Simulation summary

Formula & Space group & Theory & Magnetic moment per atom [μ_B/atom] \\
\hline
Al$_2$Co$_5$Ir & Amm2 & DFT-PBEsol & 0.87 \\